Computed values

Q: What does hybrid DFT (HSE06) give for a neutral Ca antisite on the Mg site in tetragonal Ca-Mg-La compound CaMgLa₂ [P4mm] (simulation box of 32 atoms)?
A: The density of states within about 0.4 eV of the Fermi level is 0.940 states/eV per atom.

Q: What does PET-OMat-S+D3(BJ) (machine-learned potential) give for a neutral Se antisite on the Te site (site 1 of 2) in monoclinic Te₃Se₄ [C2/m] (35-atom simulation cell, Te-rich chemical potentials)?
A: The defect formation energy is 0.1 eV.

Q: What does DFT (r2SCAN) give for the (001) surface of tetragonal La₂AsSe [I4₁/amd] (12.1 Å slab) (remark: doubtful)?
A: The work function is 2.6 eV.

Task: estimate the hybrid DFT (HSE06) result for the (100) surface of tetragonal Sc-Pt-Zn compound ScPt₂Zn [I-4m2] (7.6 Å slab).
Answer: density of states within about 0.2 eV of the Fermi level 0.375 states/eV per atom

Q: What does DFT (PBEsol) give for monoclinic Ti-Ga compound Ti₅Ga [P2/m] (remark: doubtful: it relaxed to a cell whose proportions differ from the given one's by over 8%)?
A: The density of states within about 0.4 eV of the Fermi level is 1.254 states/eV per atom.

Q: What does DFT (r2SCAN) give for a neutral Ag vacancy defect in cubic Y-Sc-Ag-In compound YScAgIn [F-43m] (simulation box of 32 atoms)?
A: The density of states within about 0.4 eV of the Fermi level is 0.738 states/eV per atom.

Q: What does hybrid DFT (HSE06) give for monoclinic Nb₉Te₁₆Se₂ [Cm] (dopants on mutually distant sites)?
A: The density of states within about 0.4 eV of the Fermi level is 0.343 states/eV per atom.

Q: What does AM05 give for the (10-10) surface of Mg2Ga [R32] (4.6 Å film)?
A: The work function is 3.3 eV.

Task: estimate the hybrid DFT (HSE06) result for the (100) surface of orthorhombic Sr-Zn-Al compound Sr₆Zn₅Al [Cmmm] (8.1 Å slab).
Answer: work function 2.8 eV

Q: What does r2SCAN+SOC give for the (11-20) surface of rhombohedral Ba-Pt-Ga compound BaPtGa₂ [R-3m] (8.6 Å slab)?
A: The surface energy is 0.9 J/m2.

Task: estimate the PET-OMat-S (machine-learned potential) result for a two-dimensional crystal of monoclinic HfZrS₂Te₂ [Cm] (1 monolayer) (remark: doubtful: it includes the strain energy of another functional's geometry).
Answer: energy of formation -1.2 eV/atom

Q: What does HISS give for a thin (110)-oriented layer of gold tin antimonide (Au₃Sn₂Sb) (slab thickness of about 13 Å, indexed in the ordered cell, Sn atoms nearest the surface replaced with In)?
A: The work function is 4.3 eV.

Task: estimate the DFT (r2SCAN) result for the (100) surface of Ti2RuB2 [P4/mbm] (5.8 Å film).
Answer: surface energy 3.7 J/m2

Q: What does SOGGA give for Nb8CuNi3Al12 [R-3m]?
A: The density of states within about 0.4 eV of the Fermi level is 0.573 states/eV per atom.

Task: estimate the DFT (PBEsol) result for the (11-20) surface of trigonal barium vanadium ruthenium oxide (BaVRuO₆) [P312] (10.2 Å slab) (remark: not the ground state).
Answer: net moment 0.1 μB/atom

Task: estimate the DD-RSH-CAM result for orthorhombic In₃Ga₃P₄As₂ [Pmm2].
Answer: calculated widest gap near the Fermi level 1.266 eV and calculated gap between filled and empty levels 1.266 eV

Q: What does DFT (r2SCAN) give for TiGa2F8 [C2/m]?
A: The hole mass (harmonic mean over directions) is 1.256 m_e.

Task: estimate the SG4 result for orthorhombic Sc₂PS [Pmmn].
Answer: density of states within about 0.4 eV of the Fermi level 0.363 states/eV per atom

Q: What does HISS give for the (11-20) surface of rhombohedral CdZn₃Se₂Te₂ [R3m] (8.4 Å slab) (remark: doubtful: it includes the strain energy of another functional's geometry)?
A: The surface energy is 0.3 J/m2.

Q: What does DFT (LDA) give for the (100) surface of tetragonal Cs₂IrCl₄Br₂ [I4/mmm] (3.7 Å slab)?
A: The net moment is 0.1 μB/atom.

Q: What does hybrid DFT (HSE06) give for the (100) surface of TiNbMoCo [Imm2] (11.1 Å film)?
A: The calculated band gap is 0.0 eV.

Q: What does hybrid DFT (HSE06) give for Y2Sc3InN6 [Pmmm]?
A: The calculated widest gap near the Fermi level is 1.455 eV and the calculated gap between filled and empty levels is 1.455 eV.

Q: What does DFT (PBEsol) give for TaRuRhGe [I-4m2]?
A: The energy of formation is -0.5 eV/atom.

Task: estimate the HSEsol result for a two-dimensional crystal of rhombohedral copper tin chloride (Cu₂SnCl₆) [R-3] (1 monolayer).
Answer: electron affinity 4.6 eV